Simulation summary

A neutral P vacancy (site 1 of 3) in Ga8P3As5 (Cm) (32-atom cell) was studied in DFT-HSE06 (remark: doubtful), where its net spin magnetisation per cell equals 0.000 Bohr magnetons and its maximum spin magnetic moment on a single atom equals 0.000 Bohr magnetons.

Bi substituting for Se (next to 3 Cd and 1 Zn) in Cd3Zn5S5Se3 (Pm) (1 in 6) was studied in DFT-r2SCAN (remark: doubtful: the moment doesn't fit the electron count, so bands are partly filled on this k-mesh), where its net spin magnetisation per cell equals 0.778 Bohr magnetons and its maximum spin magnetic moment on a single atom equals 0.204 Bohr magnetons.

Os replacing Ru ($\mathrm{Os_{Ru}}$) (site 2 of 2) in Mg$_3$O$_6$Ru (R-3) (site fraction 1/4) was studied in DFT-HSE06, where its net spin magnetisation per cell equals 8 Bohr magnetons and its maximum spin magnetic moment on a single atom equals 2.201 Bohr magnetons.

Within r²SCAN+rVV10, a neutral vacancy on the O sublattice ($\mathrm{V_{O}}$) (next to 3 Cr and 1 Mn) in Cr$_3$FeMn$_2$O$_8$ (R-3m) (supercell of 28 atoms) is found to have a net spin magnetisation per cell of 8 Bohr magnetons and a maximum spin magnetic moment on a single atom of 4.144 Bohr magnetons.

Within optB88-vdW+U+SOC, Ni replacing Bi ($\mathrm{Ni_{Bi}}$) (next to 3 S) in Bi$_3$STe$_2$ (P-3m1) (site fraction 1/18) (remark: doubtful: the moment doesn't fit the electron count, so bands are partly filled on this k-mesh) is found to have a net spin magnetisation per cell of 1.7 Bohr magnetons, a maximum spin magnetic moment on a single atom of 1.507 Bohr magnetons and a maximum on-site orbital magnetic moment (absolute value) of 0.153 Bohr magnetons.

Within N12, Co replacing Ag ($\mathrm{Co_{Ag}}$) in Ag$_2$MnS$_4$Sn (I-42m) (site fraction 1/8) is found to have a net spin magnetisation per cell of 22 Bohr magnetons and a maximum spin magnetic moment on a single atom of 4.121 Bohr magnetons.

Within DFT-r2SCAN, a neutral Ca-on-La antisite defect ($\mathrm{Ca_{La}}$) in CaCoLa$_2$O$_6$ (R-3) (supercell of 30 atoms) is found to have a net spin magnetisation per cell of 4 Bohr magnetons.

Within DFT-PBEsol, Ag substituting for W in scheelite-type BaWO4 (I41/a) (1 in 4) is found to have a net spin magnetisation per cell of 3 Bohr magnetons and a maximum spin magnetic moment on a single atom of 0.548 Bohr magnetons.

Cu replacing Zn ($\mathrm{Cu_{Zn}}$) in O$_6$Pd$_3$Zn (Cmmm) (site fraction 1/4) was studied in DFT-r2SCAN, where its net spin magnetisation per cell equals 1 Bohr magnetons and its maximum spin magnetic moment on a single atom equals 0.631 Bohr magnetons.

Ru replacing Rh ($\mathrm{Ru_{Rh}}$) in CrRh$_3$ (Pm-3m) (site fraction 1/24) was studied in DFT-PBEsol (remark: doubtful), where its net spin magnetisation per cell equals 9.348 Bohr magnetons.

Sm replacing La ($\mathrm{Sm_{La}}$) (site 2 of 4) in lanthanum diphosphide (Cc) (site fraction 1/8) was studied in DFT-PBEsol, where its net spin magnetisation per cell equals 5.001 Bohr magnetons and its maximum spin magnetic moment on a single atom equals 5.371 Bohr magnetons.

Al replacing Se ($\mathrm{Al_{Se}}$) in beta-indium monoselenide (P6$_3$/mmc) (site fraction 1/16) was studied in r²SCAN+D3(BJ) (remark: doubtful: the moment doesn't fit the electron count, so bands are partly filled on this k-mesh), where its net spin magnetisation per cell equals 0.778 Bohr magnetons and its maximum spin magnetic moment on a single atom equals 0.162 Bohr magnetons.